Computed values

According to DFT (PBEsol), the band of the O-H stretch of hydrogen-bonded OH bonded to two Zr (the lower in wavenumber of 2 such; one mode per cell) at the reacting site after the step O-H* + MoO2Cl2 → O-MoO2Cl* + HCl on hydroxylated m-ZrO2(001) (7.5 μ-OH per nm²) (lateral cell size 1.1 nm²) (remark: not checked against measurements; the product may have lower forms) has an IR intensity per cell with the field normal to the surface of 1.5 km/mol.